## rock salt AlN with Li on 12.5% of the cation sites and Hf on 25% of the cation sites, stress-free, one quasi-random Al30Hf12Li6N48 cell
r²SCAN+rVV10 results
Q_Bader(Al), mean: 2.52 e
Q_Bader(Li), mean: 0.88 e
Q_Bader(Hf), mean: 2.39 e
Q_Bader(N), mean: -2.29 e

## aqueous-phase reaction [Pd(C2H7NO)(H2O)2]²⁺ + C2H7NO → [Pd(C2H7NO)2]²⁺ + 2 H2O, ligand, in any protonation state: ethanolamine
PBE0-D3(BJ)/SMD//B3LYP-D4 with 12 explicit outer waters results
remark: the same calculation in ωB97M-V/SMD missed its lab check; the method's mean absolute error on like measurements is 3.3 log units
base-10 logarithm of the binding constant K at 25 °C: 11.7

## amorphous oxide of In and Ga in the atomic ratio 1:2, O atom (neighbours Ga at 1.86 Å (which has 4 O), Ga at 1.86 Å (4 O), In at 2.19 Å (5 O); 3.72 Å from the defect) at an O vacancy (charge 0; the missing O was bonded to 1 In and 2 Ga; nearest metals Ga at 1.6 Å, In at 1.7 Å, Ga at 1.9 Å, Ga at 3.0 Å and Ga at 3.4 Å)
r²SCAN with a full core hole results
remark: such values missed their lab check; a learned potential made the glass
shift in the O K-edge absorption threshold with respect to the same atom without the defect: 0.53 eV
shift of the intensity-weighted mean energy of the O K-edge absorption vs. the same atom with the defect absent: -0.05 eV

## H-Ge(111) surface with each top Ge atom singly terminated, etch step (*Ge)GeF3 + HF(g) + HF(g) → *GeH + GeF4(g) + HF(g) (HF breaking the last Ge-Ge back bond, with a second HF as the proton's relay; once the site has reacted with 2 HF), supercell cross-section 1.25 nm²
rev-vdW-DF2//r²SCAN+rVV10 results
remark: not checked against measurements; may include the relief of strain in an etched pit; other bonds change too
reaction energy from separated reactants to adsorbed products: 0.80 eV

## β-Si3N4(0001) with 6.0 NH2 and 6.0 NH per nm², reaction N-H* + SiH3Me → N-SiH2Me* + H2 (first ligand exchange), 1.50 nm² cell
r²SCAN+rVV10 results
remark: this method missed its lab check on barriers
activation energy from the adsorbed state: 1.46 eV
transition state energy ETS referenced to the non-interacting reactants: 1.16 eV
Ea,rev (from adsorbed products): 1.85 eV
overall ΔE‡ including the desorption step (greatest rise from any state to any that follows it): 1.46 eV

## Ni(tmeda)Cl2 adsorbed on Al-terminated NiAl(100), tmeda: tetramethylethylenediamine
detailed balance with unit sticking on RPBE//rev-vdW-DF2 results
remark: the same calculation in rev-vdW-DF2 missed its lab check on binding energies; may be bound too weakly, as this method favours another spin; some starts fell apart, so it may be short-lived
common logarithm of the desorption rate coefficient k_des in s⁻¹ at 200 °C: -16.9
common logarithm of the desorption rate coefficient k_des in s⁻¹ at 300 °C: -10.9
common logarithm of the desorption rate coefficient k_des in s⁻¹ at 400 °C: -6.7

## bare Ti(0001), ordered monolayer of the thiol C4H10S (R-SH → RS* + ½ H2, R = butyl), 3.85 molecules per nm², 2 per cell
BEEF-vdW on rev-vdW-DF2 geometries results
remark: not checked against measurements; r2SCAN+rVV10's magnetism here may be an artefact
bare-substrate work function: 4.53 eV

## (CH3)3CNH2 on CO-precovered Mo(110) (10.7 CO/nm²), cell cross-section 1.12 nm^2
rev-vdW-DF2 results
net atoms-in-molecules (AIM) charge of the adsorbate: 0.28 e
work function shift upon adsorption: -0.82 eV
upper end of the adsorbate's harmonic vibrational spectrum: 3499 cm-1